1. aqueous [Ti(H2NSO3)(OH)3(H2O)2], octahedral, singlet, ligand bound by 1 amide N; ligand, in any protonation state: sulfamate: B3LYP-D4/C-PCM with 12 explicit outer waters mean bond length from Ti to the ligand's amide N 2.375 Å, average Ti–O(hydroxide) bond length 1.835 Å, ⟨r(Ti–OH2)⟩ 2.138 Å, number of H-bonds donated to outer-shell waters 6, number of hydrogen bonds donated to the solute by outer-shell water molecules 4
2. single Ru atom on free-standing graphene with an N-doped divacancy (4 rim C atoms replaced by N): rev-vdW-DF2 on r²SCAN+rVV10 geometries (remark: the same calculation in r2SCAN+rVV10 missed its lab check) depth of the deepest binding site below the free-atom energy (positive if bound) 7.29 eV, energy at the penetration transition state, referenced to the free atom -7.20 eV, energy relative to an adatom on the pristine sheet at its deepest site -5.47 eV, ETS for penetration vs. adatom on the pristine sheet -5.38 eV
3. graphite (0001) substrate, one impact of a neutral 48 eV Ar atom, incident along the normal, aimed at a point 0.1 Å from the highest C atom, on a line that passes 0.10 Å from C at the top and 1.36 Å from C at the top, slab at 0 K: r²SCAN molecular dynamics (remark: not checked against measurements; the whole top sheet rose, which only so small a cell allows; one trajectory, not a mean) number of target bonds broken and not re-formed 0.00
4. α-quartz SiO2(0001) with 9.7 geminal silanols per nm², then modified (added HCl: 0.7 per nm²), recoil ejection of HCl from the surface, kick along the outward normal to the group HCl as a whole, which has no covalent bonds to the surface and whose Cl is outermost, 1.44 nm² cell at 0 K: r²SCAN+rVV10 on r²SCAN geometries (remark: not checked against measurements) rigid separation energy of neutral HCl from the surface (no atoms relaxed) 0.65 eV
5. InGaZnO4 (amorphous, low density, 5.24 g/cm³), Zn atom (neighbours O at 1.86, 1.87 and 2.04 Å; nearest metal Zn at 3.18 Å; 3.69 Å from the defect) at interstitial H (charge +1; as a hydroxyl; nearest metals Zn at 2.4 Å, Zn at 2.4 Å, In at 2.7 Å, In at 2.7 Å and In at 2.7 Å): HSE06 ΔSCF on r²SCAN geometries (remark: not checked against measurements; a learned potential made the glass; without the cell's charged background, about 0.2 eV higher per unit of positive charge) Zn 2p XPS binding energy shift vs. the mean over Zn atoms in the defect-free film 0.39 eV
6. cubic cobalt monosilicide in P213, fluorine trapped by the silicon vacancy: r²SCAN+rVV10 on rescaled r²SCAN geometries (remark: not checked against measurements) base-10 logarithm of the number of vacancies per host atom needed to bind half of the fluorine atoms at 100 °C -48.2, base-10 logarithm of the number of vacancies per host atom needed to bind half of the fluorine atoms at 400 °C -27.0, base-10 logarithm of the number of vacancies per host atom needed to bind half of the fluorine atoms at 800 °C -17.2
7. CH3Cl adsorbed on the Si-terminated C54 TiSi2(111) surface: rev-vdW-DF2 d(Cl_ads–Ti_surf), shortest 2.87 Å, d_max(C-H) within the adsorbate 1.10 Å, C–Cl bond distance in the adsorbate 1.81 Å
8. dissociation of adsorbed Al(CH3CH(CH2)CH3) into adsorbed Al and adsorbed CH3CH(CH2)CH3 on the Al-terminated Al3Ti(110) surface: rev-vdW-DF2 breaking Al-C bond distance at the TS 2.61 Å, ν‡ (magnitude of the imaginary frequency, fixed slab) 90 cm-1, Bader charge on the adsorbate in the transition state (net) -0.75 e, zero-point energy correction to the forward activation energy -0.04 eV